PtZn2Ge in P6_3/mmc, no. 194 by BEEF-vdW → density of states within about 0.2 eV of the Fermi level 0.187 states/eV per atom